Calculated properties

transition-state theory on rev-vdW-DF2//r²SCAN+rVV10 gives the reaction iPrOH → OiPr* + H* (by O-H scission, opening one of the surface's Si-O bonds; iPrOH = isopropanol) on SiOCH, modeled as methylated amorphous SiO$_2$ with 2.8 Si-CH$_3$ and 1.4 OH per nm² (A = 1.45 nm², P = 10 Pa) (remark: this method missed its lab check on sticking probabilities; one patch of a glass that a learned potential made; the product can fall back, so it assumes a further step that takes 1 s; the slab may have a lower form; with estimated vibrations) a log10(r$_{net}$ / s⁻¹) per site at 150 °C, competing reactions neglected of -13.5, a log10(r$_{net}$ / s⁻¹) per site at 250 °C, competing reactions neglected of -13.7, a log10(r$_{net}$ / s⁻¹) per site at 350 °C, competing reactions neglected of -13.8 and a log10(r$_{net}$ / s⁻¹) per site at 450 °C, competing reactions neglected of -13.8.
transition-state theory on optB88-vdW//r²SCAN+rVV10 predicts that the reaction N-H* + HfCp(OMe)3 → N-Hf(C5H5)(OMe)2* + MeOH (HfCp(OMe)3 = (cyclopentadienyl)trimethoxohafnium) at a full inhibitor layer of acetic acid (bound by AcOH + NH2* → C2H3O2* + NH3; 4.3 per nm²), less one molecule per cell, on amorphous Si$_3$N$_4$ surface with 4.3 NH$_2$ nm⁻² and 4.3 NH nm⁻² (A = 1.16 nm², P = 10 Pa) (remark: not checked against measurements; its edge-sharing tetrahedra may be unusually reactive; one patch of a glass that a learned potential made; the slab has a lower form; with estimated vibrations) has a log10(r$_{net}$ / s⁻¹) per site at 150 °C, competing reactions neglected of -4.5, a log10(r$_{net}$ / s⁻¹) per site at 250 °C, competing reactions neglected of -4.9 and a log10(r$_{net}$ / s⁻¹) per site at 350 °C, competing reactions neglected of -5.1.